DFT results

When Mg5SeS4 (I4/mmm) is calculated with G0W0@r2SCAN, with spin-orbit coupling where it matters, averaged at 300 K, over all directions, the average electron effective mass (G0W0) is 0.348 m₀.